Simulation summary

Q: What does PBE0-D3(BJ)/SMD//B3LYP-D4 give for the cleavage of the W–O bond by aqueous OH⁻ in the WO2(OH)-OWO2OH cluster model of WO3 (+1 explicit H2O, [etchant] = 1 M, hydrolytic route) (remark: this method missed its lab check; the metal has fewer neighbors than in many solids, so may react far more easily than its film; the metal may hold too few waters; with so few waters the barrier may be far off; ωB97M-V's barriers on metals are below measured ones; forms with a further bridge, which can be much lower, were left out)?
A: The Gibbs free energy barrier at 25 °C (largest rise from the reactants or any preceding minimum) is 17.0 kJ/mol and the log10 of the reaction rate per bond in 1/s from the Eyring equation at 25 °C with 1 M etchant is 9.8.

Task: estimate the ωB97M-V/SMD//B3LYP-D4 result for F⁻-induced Ge–O bond scission in the GeO model cluster Ge(OH)-OGeOH in water (associative pathway, 3 additional explicit waters, etchant concentration 1 mol/L) (remark: this method missed its lab check; counts from a minimum that may not be reached).
Answer: Δ‡G at 25 °C (greatest increase from the reactants or any preceding local minimum, counting those off the path) 62.7 kJ/mol, log10 of the reaction rate per bond in 1/s from the Eyring equation at 25 °C with 1 M etchant 1.8 and log10 of the bimolecular Eyring rate constant per bond (L mol⁻¹ s⁻¹, 25 °C, dilute limit) 5.6

Q: What does PBE0-D3(BJ)/SMD//B3LYP-D4 give for the aqueous oxidation of the Si-As bond of SiH2(OH)-AsH2 (a cluster model of arsenic-doped silicon) by ClO⁻ (pathway other than the lowest located, oxidation via two or more elementary steps, 3 additional waters treated explicitly, 1 molar etchant) (remark: this method missed its lab check; only the oxidant's O transfer was searched, and its Cl transfer may be much faster)?
A: The Gibbs free energy barrier at 25 °C (largest rise from the reactants or any preceding minimum) is 42.6 kJ/mol.

Task: estimate the PBE0-D3(BJ)/SMD//B3LYP-D4 result for H3PO4-facilitated water attack on cluster-modeled SiGe (SiH2(OH)-GeH3) with Si-Ge bond rupture in an aqueous medium (3 additional explicit waters, etchant concentration 1 mol/L, associative mechanism, alternative to the lowest-energy path located) (remark: this method missed its lab check; ωB97M-V's barriers for Ge and SiGe are far above those from measured etch rates).
Answer: Gibbs free energy barrier at 25 °C (largest rise from the reactants or any preceding minimum) 101.0 kJ/mol

Q: What does PBE0-D3(BJ)/SMD//B3LYP-D4 give for the aqueous cleavage of the Si-N bond of Si(NHSiH3)(NH2)2-NH2 (a cluster model of silicon nitride) by H2PO4⁻ (3 further explicit waters, etchant at 1 mol/L, an alternative to the lowest path found, associative path) (remark: this method missed its lab check; ωB97M-V's Si-N barriers are far below those from measured etch rates)?
A: The Gibbs free energy barrier at 25 °C (largest rise from the reactants or any preceding minimum) is 29.2 kJ/mol.

Q: What does ωB97M-V/C-PCM//B3LYP-D4 give for Ge–O bond cleavage in GeH3-OH by HF with H3O⁺ in aqueous solution (3 additional explicit water molecules, 1 M preassociated etchant, associative pathway) (remark: this method missed its lab check)?
A: The Gibbs free energy barrier at 25 °C (largest rise from the reactants or any preceding minimum) is 10.9 kJ/mol and the log10 of the Eyring rate constant per bond (s⁻¹) at 25 °C and 1 M preassociated etchant is 10.9.

Task: estimate the r²SCAN-D4/SMD//B3LYP-D4 result for the aqueous cleavage of the Si-H bond of Si-H on the dimer of a nine-atom cage cut from Si(100) and capped with H (a cluster model of silicon) by NH2O⁻ (3 further explicit waters, etchant at 1 mol/L, a second alternative to the lowest path found, associative path) (remark: this method missed its lab check; rough, as a constrained structure stands in for a saddle).
Answer: Gibbs free energy barrier at 25 °C (largest rise from the reactants or any preceding minimum) 77.0 kJ/mol

Q: What does LC-ωPBE-D3(BJ)/SMD//B3LYP-D4 give for Si–N bond cleavage by F⁻ in the silicon nitride cluster model Si(NH2)F2-N(SiH3)2 in aqueous solution (associative pathway, second alternative to the lowest one located, 3 additional explicit waters, etchant concentration 1 mol/L) (remark: this method missed its lab check; ωB97M-V's Si-N barriers are far below those from measured etch rates)?
A: The Gibbs free energy barrier at 25 °C (largest rise from the reactants or any preceding minimum) is 69.3 kJ/mol.

Q: What does LC-ωPBE-D3(BJ)/SMD//B3LYP-D4 give for Si-O bond breaking in silicon oxynitride (modeled by the cluster Si(NH2)2(OH)-OSiH3) by H2O with assistance from NH3 in aqueous solution (3 additional explicit waters, etchant concentration 1 mol/L, associative mechanism, alternative to the lowest-energy path located) (remark: this method missed its lab check)?
A: The Gibbs free energy barrier at 25 °C (largest rise from the reactants or any preceding minimum) is 85.1 kJ/mol.

Task: estimate the r²SCAN-D4/SMD//B3LYP-D4 result for the aqueous cleavage of the Si-C bond of SiF3-CH2OH (a cluster model of a low-k film, as made or after a plasma) by water (3 further explicit waters, in pure water, an alternative to the lowest path found, associative path) (remark: this method missed its lab check).
Answer: Gibbs free energy barrier at 25 °C (largest rise from the reactants or any preceding minimum) 114.1 kJ/mol

Q: What does PBE0-D3(BJ)/SMD//B3LYP-D4 give for the aqueous cleavage of the Si-C bond of SiF3-CH=CH2 (a cluster model of a low-k film, as made or after a plasma) by HF (associative pathway, 3 additional explicit waters, etchant concentration 1 mol/L) (remark: this method missed its lab check)?
A: The Gibbs free energy barrier at 25 °C (largest rise from the reactants or any preceding minimum) is 102.9 kJ/mol and the log10 of the reaction rate per bond in 1/s from the Eyring equation at 25 °C with 1 M etchant is -5.2.

Task: estimate the ωB97M-V/C-PCM//B3LYP-D4 result for H3O⁺-mediated Ge–O bond hydrolysis in Ge(OGeH3)2(OH)–OGeH3 (GeO2 cluster model) in aqueous solution (associative pathway, 3 additional explicit waters, etchant concentration 1 mol/L) (remark: this method missed its lab check; probably too high, as the hydronium must stay beside the bond).
Answer: Gibbs free energy barrier at 25 °C (largest rise from the reactants or any preceding minimum) 47.9 kJ/mol and log10 of the reaction rate per bond in 1/s from the Eyring equation at 25 °C with 1 M etchant 4.4

Q: What does LC-ωPBE-D3(BJ)/SMD//B3LYP-D4 give for the Si(SiH3)(OH)2-H cluster (silicon model) with its Si-H bond oxidized by peracetic acid and HF in aqueous solution (3 additional explicit water molecules, 1 M preassociated etchant, stepwise oxidation) (remark: this method missed its lab check)?
A: The Gibbs free energy barrier at 25 °C (largest rise from the reactants or any preceding minimum) is 116.4 kJ/mol and the log10 of the Eyring rate constant per bond (s⁻¹) at 25 °C and 1 M preassociated etchant is -7.6.

Q: What does r²SCAN-D4/SMD//B3LYP-D4 give for the aqueous oxidation of the Si-Si bond of Si(OH)3-SiH2BH3⁻ (a cluster model of boron-doped silicon) by HO2⁻ (multistep oxidation in 1 M etchant with 3 extra explicit solvent waters) (remark: this method missed its lab check; continuum solvation is poor at so high a charge)?
A: The Gibbs free energy barrier at 25 °C (largest rise from the reactants or any preceding minimum) is 53.7 kJ/mol and the log10 of the reaction rate per bond in 1/s from the Eyring equation at 25 °C with 1 M etchant is 3.4.

Q: What does ωB97M-V/SMD//B3LYP-D4 give for Si-Br bond scission by HF in the halogen-etched Si model cluster Si(SiH3)3-Br in water (associative pathway, 4 additional explicit waters, etchant concentration 1 mol/L) (remark: this method missed its lab check; rough, as its top isn't a saddle)?
A: The Gibbs free energy barrier at 25 °C (largest rise from the reactants or any preceding minimum) is 29.7 kJ/mol and the log10 of the reaction rate per bond in 1/s from the Eyring equation at 25 °C with 1 M etchant is 7.6.

Task: estimate the r²SCAN-D4/SMD//B3LYP-D4 result for H3O⁺-mediated Ge–Si bond hydrolysis in Ge(SiH3)2(OH)–SiH3 (SiGe cluster model) in aqueous solution (3 additional explicit waters, 1 M etchant, alternative (not the lowest) path, dissociative mechanism) (remark: this method missed its lab check; rough, as a constrained structure stands in for a saddle; probably too high, as the hydronium must stay beside the bond; ωB97M-V's barriers for Ge and SiGe are far above those from measured etch rates).
Answer: Gibbs free energy barrier at 25 °C (largest rise from the reactants or any preceding minimum) 177.2 kJ/mol